Calculated properties

crystal & space group & method & E_form [eV per atom] \\
\hline
La2AsTe & R-3m & vdW-DF3-opt1 & -1.7 \\